First-principles data

Q: What does r2SCAN on r2SCAN+rVV10 geometries give for 2H-MoS2:N (P63/mmc, [N] = 7.7×10²⁰ cm⁻³, 2.08% of S sites) (bulk layered crystal, periodic array of neutral dopants, at the undoped r2SCAN+rVV10 lattice, no spin-orbit coupling) (remark: not checked against measurements; the mass is rough, as the band is strongly mixed)?
A: The ratio of doped to pristine band group velocity at the Fermi level, with supercell folding corrected for is 0.86.

Task: estimate the LAK on r2SCAN geometries result for the R3m phase of InGaZnO4 with titanium impurities occupying 4% of the zinc lattice sites (4.9×10²⁰ per cm³) (crystal with Ga and Zn in separate layers, periodic array of neutral dopants, at the undoped r2SCAN lattice, no spin-orbit coupling) (remark: not checked against measurements).
Answer: ratio of doped to pristine band group velocity at the Fermi level, with supercell folding corrected for 0.97, Fermi-surface spectral weight of the unfolded band 97 %, fraction of the band's weight on titanium at the Fermi surface 0.5 % and fraction of the band on the replaced host atom prior to doping, at the Fermi surface 0.3 %

Q: What does LAK on r2SCAN geometries give for heavily sulfur-doped 3C-SiC (F-43m, doping concentration 1.5×10²¹ cm⁻³, 3.12% C-site substitution) (periodic array of neutral dopants, at the undoped r2SCAN lattice, no spin-orbit coupling) (remark: not checked against measurements; the mass is rough, as the band is strongly mixed)?
A: The ratio of doped to pristine band group velocity at the Fermi level, with supercell folding corrected for is 1.01.

Task: estimate the TASK on r2SCAN geometries result for SrTiO3 in the cubic Pm-3m structure with 12.5% of the Ti atoms replaced by Hf (2.1×10²¹ cm⁻³) (periodic array of neutral dopants, at the undoped r2SCAN lattice, no spin-orbit coupling) (remark: not checked against measurements; forms that distort the whole host were lower).
Answer: doped-to-undoped conduction band velocity ratio at the filling level for one electron per dopant, corrected for supercell band folding 0.95, spectral weight of the unfolded conduction band at the level corresponding to one electron per dopant 95 %, Hf-derived fraction of the conduction band (CB) at the nominal Fermi level for one electron per impurity 3.0 % and host CB weight on the substitution site before doping (at EF for one electron per dopant) 12 %

Q: What does TASK on r2SCAN geometries give for bulk ZnSe (F-43m) in which Br substitutes for 6.25% of the Se (N_Br = 1.4×10²¹ cm⁻³) (periodic array of neutral dopants, at the undoped r2SCAN lattice, no spin-orbit coupling) (remark: not checked against measurements)?
A: The ratio of doped to pristine band group velocity at the Fermi level, with supercell folding corrected for is 0.99, the Fermi-surface spectral weight of the unfolded band is 96 %, the fraction of the band's weight on bromine at the Fermi surface is 3.2 % and the fraction of the band on the replaced host atom prior to doping, at the Fermi surface is 2.7 %.

Q: What does LAK on r2SCAN geometries give for arsenic-doped R3m InGaZnO4 with a dopant concentration of 1.4×10²¹ cm⁻³ (11.1% of the indium sites) (crystal with Ga and Zn in separate layers, periodic array of neutral dopants, at the undoped r2SCAN lattice, site symmetry m, no spin-orbit coupling) (remark: not checked against measurements; another form is close in energy, and other methods may prefer it)?
A: The doped-to-undoped conduction band velocity ratio at the filling level for one electron per dopant, corrected for supercell band folding is 0.93, the spectral weight of the unfolded conduction band at the level corresponding to one electron per dopant is 87 %, the As-derived fraction of the conduction band (CB) at the nominal Fermi level for one electron per impurity is 2.1 % and the host CB weight on the substitution site before doping (at EF for one electron per dopant) is 2.9 %.